First-principles data

DFT-PBE run on Zr3CN2 (001) surface in I4/mmm, 14.0 Å thick film finished: density of states within about 0.2 eV of the Fermi level = 0.275 states/eV per atom
DFT (LDA) run on ordered NiGe0.5Si0.5 (010) surface in Pmc21, 5.6 Å thick film finished: work function = 4.7 eV
DFT-PBEsol run on ordered Si1.5Ge0.5C (100) surface in I-4m2, 9.8 Å thick film finished: work function = 4.4 eV
PBEsol0 run on CuZn2As2O8 (001) surface in P-1, 6.3 Å thick film finished: calculated band gap = 4.6 eV
DFT (LDA) run on ordered W0.5Mo0.5Se2 in Pmmn, freestanding sheet, thickness 1 layer finished: hole mass (harmonic mean over directions) = 0.595 m_e
DFT (LDA) run on zinc-blende InSb in F-43m, (110) surface, 6.9 Å film finished: calculated band gap = 0.2 eV; vs measured: bulk InSb (F-43m): band gap = 0.17 eV (298 K, direct)
DFT (LDA) run on MnTiS2Br2 in Pmm2, freestanding sheet, thickness 1 layer finished: density of states within about 0.2 eV of the Fermi level = 0.509 states/eV per atom, spin polarisation near the Fermi level = 35.56 %, largest spin moment on one atom = 4.190 μB
DFT-PBEsol run on Ti3CoNi2GeSi2 in Pm finished: density of states within about 0.4 eV of the Fermi level = 0.731 states/eV per atom, energy of mixing from Ti3Co3GeSi2 and Ti3Ni3GeSi2 in the P-6 structure = 4.192 meV/atom